* MnNi₉Si₂ [P4/mmm]: r²SCAN atomic volume 10.7 A^3/atom